Calculations on the complex formed by Sn on a lattice site and an interstitial N atom in diamond cubic silicon (charge 0, spin 1/2, about Cs symmetry, nucleus: Si with 4 Si at 2.29 to 2.36 Å, 2.29 Å from the atom with the most spin, mean of 2 alike) with r²SCAN on HSE06 geometries (remark: sensitive to the k-mesh; the isotropic part lacks core polarization) yield a ²⁹Si a_iso of -14.0 MHz and a b(²⁹Si) (A∥ = a + 2b) of -1.06 MHz.